First-principles data

crystal & case & functional & remark & C_Q(¹¹⁵In) [MHz] & quadrupole asymmetry parameter η \\
\hline
a-InGaZnO$_4$ model prepared by cooling at 3 K/ps & In atom (with a share of the trapped electrons; neighbours O at 2.14, 2.19, 2.26 and 2.43 Å; nearest metal Ga at 2.67 Å; 2.54 Å from the defect) at interstitial H (charge -1; as a hydroxyl; nearest metals Ga at 2.4 Å, In at 2.5 Å, Zn at 2.6 Å, In at 2.6 Å and Ga at 3.5 Å) & r²SCAN & such values missed their lab check, which had only other elements; a learned potential made the glass; metals trap two of the electrons, and in HSE06 such forms are almost never as stable as charge +1; includes a lasting rearrangement of the glass & -349 & 0.53 \\